| crystal | space group | system | theory | remark | result |
|---|---|---|---|---|---|
| NiPt₂V | P4/mmm | - | PBEsol | - | D(E) averaged from about 0.2 eV below to about 0.2 eV above E_F 1.004 states/eV per atom; mean Fermi velocity ⟨v_F⟩ 2.388 10⁵ m/s; spin polarization near the Fermi level 81.54 %; Hill shear modulus 123.0 GPa; Hill Young's modulus E_H 318.6 GPa; elastic constant C11 381.3 GPa |
| Rh₂Ta | Cmmm | -0.8% biaxial strain in the (001) plane | HSEsol+SOC | - | D(E) averaged from about 0.2 eV below to about 0.2 eV above E_F 0.313 states/eV per atom; energy relative to the unstrained structure 2.709 meV/atom; average in-plane stress (σ_xx + σ_yy)/2 (tensile > 0) -3.747 GPa |
| CoCuZr₄ | Cmmm | - | HSE06 | - | D(E) averaged from about 0.2 eV below to about 0.2 eV above E_F 0.466 states/eV per atom |
| Cu₂In₂SbSn | P4̄m2 | - | rVV10 | - | D(E) averaged from about 0.2 eV below to about 0.2 eV above E_F 0.381 states/eV per atom |
| Ga₂PtSiSr | I4mm | - | r2SCAN+rVV10 | - | D(E) averaged from about 0.2 eV below to about 0.2 eV above E_F 0.382 states/eV per atom |
| delta′-NNb | P6₃/mmc | +1% biaxial strain in the (11-20) plane, other dimensions held | mBEEF | - | D(E) averaged from about 0.2 eV below to about 0.2 eV above E_F 0.194 states/eV per atom; mean Fermi velocity ⟨v_F⟩ 4.358 10⁵ m/s; energy relative to the unstrained structure 6.449 meV/atom; average in-plane stress (σ_xx + σ_yy)/2 (tensile > 0) 7.753 GPa |
| Al₃AsInN₃ | R3m | +0.75% biaxial strain in the (0001) plane | vdW-DF2 | - | D(E) averaged from about 0.2 eV below to about 0.2 eV above E_F 0.113 states/eV per atom; energy relative to the unstrained structure 0.971 meV/atom; average in-plane stress (σ_xx + σ_yy)/2 (tensile > 0) 1.440 GPa |
| CGe₃Pb₂Sn₂ | Pmm2 | - | optB86b-vdW | - | D(E) averaged from about 0.2 eV below to about 0.2 eV above E_F 0.220 states/eV per atom |
| rutile O₂Ru | - | +1.12% shear strain between [100] and [001] | LDA | - | D(E) averaged from about 0.2 eV below to about 0.2 eV above E_F 0.585 states/eV per atom; energy relative to the unstrained structure 0.464 meV/atom; τ 1.311 GPa |
| CaIrO₆Rh | P312 | - | r2SCAN | - | D(E) averaged from about 0.2 eV below to about 0.2 eV above E_F 0.631 states/eV per atom; spin polarization near the Fermi level 62.97 %; largest on-site spin moment 0.849 μB |
| CoN | F-43m | -4.5% uniaxial strain along [110], other dimensions held | LDA | - | D(E) averaged from about 0.2 eV below to about 0.2 eV above E_F 0.652 states/eV per atom; mean Fermi velocity ⟨v_F⟩ 5.239 10⁵ m/s; energy relative to the unstrained structure 23.26 meV/atom; stress along the uniaxial loading direction (positive for tension) -18.92 GPa |
| FeNi₂Te₄ | C2/m | - | rMS-RPBEl | - | D(E) averaged from about 0.2 eV below to about 0.2 eV above E_F 0.696 states/eV per atom |
| Ag₄Rh | I4/m | +2.4% uniaxial strain along [001] | HSE06 | - | D(E) averaged from about 0.2 eV below to about 0.2 eV above E_F 0.307 states/eV per atom; energy relative to the unstrained structure 1.976 meV/atom; stress along the uniaxial loading direction (positive for tension) 1.501 GPa |
| GaPtSrY | Amm2 | on the lattice of CaYPtGa | r2SCAN | - | D(E) averaged from about 0.2 eV below to about 0.2 eV above E_F 0.812 states/eV per atom; mean Fermi velocity ⟨v_F⟩ 2.972 10⁵ m/s; unscreened plasma energy averaged over polarisation directions 3.272 eV; directionally averaged resistivity–mean free path product 17.82 10⁻¹⁶ Ω m² |
| TiIrRhCu | F-43m | - | r2SCAN+SOC | - | D(E) averaged from about 0.2 eV below to about 0.2 eV above E_F 1.010 states/eV per atom; mean Fermi velocity ⟨v_F⟩ 2.640 10⁵ m/s |
| YPdP | P63/mmc | +3% biaxial strain in the (0001) plane | OFR2 | doubtful: the average over energy may be far from the value at the Fermi level itself, and can even change the other way | D(E) averaged from about 0.2 eV below to about 0.2 eV above E_F 0.322 states/eV per atom |
| Mn₂W | C2/m | - | AM05 | - | D(E) averaged from about 0.2 eV below to about 0.2 eV above E_F 1.110 states/eV per atom; spin polarization near the Fermi level 46.84 %; largest on-site spin moment 1.824 μB |
| Ag3BiTe4 | C2/m | - | HISS | - | D(E) averaged from about 0.2 eV below to about 0.2 eV above E_F 0.268 states/eV per atom |
| AgHf₃ | P4/mmm | - | LDA | - | D(E) averaged from about 0.2 eV below to about 0.2 eV above E_F 0.728 states/eV per atom |
| BCu₃Mg | Amm2 | - | r2SCAN | - | D(E) averaged from about 0.2 eV below to about 0.2 eV above E_F 0.346 states/eV per atom; unscreened plasma energy averaged over polarisation directions 6.442 eV; directionally averaged resistivity–mean free path product 9.588 10⁻¹⁶ Ω m² |
| Ge₃RhSr | I4mm | - | HSE06 | - | D(E) averaged from about 0.2 eV below to about 0.2 eV above E_F 0.280 states/eV per atom |
| AuLi₂Si | F4̄3m | on the lattice of Li2AuGe | optB88-vdW | - | D(E) averaged from about 0.2 eV below to about 0.2 eV above E_F 0.285 states/eV per atom; mean Fermi velocity ⟨v_F⟩ 8.959 10⁵ m/s |
| BCaCu₂Zn₂ | P4/mmm | - | TPSS | - | D(E) averaged from about 0.2 eV below to about 0.2 eV above E_F 0.267 states/eV per atom |
| AlCY | Cmcm | - | PBEsol | - | D(E) averaged from about 0.2 eV below to about 0.2 eV above E_F 0.136 states/eV per atom; Hill shear modulus 76.21 GPa; Hill Young's modulus E_H 184.8 GPa; unscreened plasma energy averaged over polarisation directions 2.817 eV; directionally averaged resistivity–mean free path product 38.51 10⁻¹⁶ Ω m²; isotropic Poisson ratio (VRH) 0.213 |